rutile GeO<sub>2</sub> in P4<sub>2</sub>/mnm, #136 by rigid-ion Morse (force field) => stiffness matrix element C44 168.9 GPa, ν (Hill average) 0.256, v<sub>L</sub> (polycrystal) 9.015 km/s, isotropic aggregate V<sub>S</sub> 5.164 km/s, Θ<sub>D</sub> (elastic) 809.2 K; vs observed: C44 = 161.5 GPa (rutile structure, 298 K), Poisson's ratio = 0.256 (rutile, 293 K, Hill average of single-crystal elastic constants, ultrasonic pulse), longitudinal speed of sound = 8.56 km/s (rutile, 293 K, Hill average of single-crystal elastic constants, ultrasonic pulse), transverse speed of sound = 4.9 km/s (rutile, 298 K), Debye temperature = 870 K (tetragonal)
WSeTe in P-6m2, #187 by r2SCAN+rVV10 (remark: doubtful: it includes the strain energy of another functional's geometry) => formation energy -0.31 eV per atom
Ag<sub>2</sub>CuSn in P2<sub>1</sub>/m, #11, (001) plane strained biaxially by +1% by PBEsol => V/N 16.8 Å³/atom
Ti2GeO6 in C222, +2.4% uniaxial strain along [100], other dimensions held by HSEsol => calculated bandgap 5.28 eV
CsLaBi<sub>2</sub>O<sub>7</sub> in P4/mmm, #123, same cell size and shape as CsLaNb<sub>2</sub>O<sub>7</sub> by PBEsol (remark: doubtful) => electronic DOS in a window of about ±0.4 eV centered on the Fermi energy 0.089 states/eV per atom
Bi<sub>6</sub>Fe<sub>2</sub>Ti<sub>3</sub>O<sub>18</sub> in Cm, #8 by PBE+U => formation energy -2.22 eV per atom
Ru<sub>2</sub>CuAl in Pmn2<sub>1</sub>, #31, (001) plane strained biaxially by +4.5% by PBE => electronic DOS in a window of about ±0.2 eV centered on the Fermi energy 0.948 states/eV per atom
InSn3 in Fm-3m, -0.8% uniaxial strain along [111] by r²SCAN => V/N 27.2 Å³/atom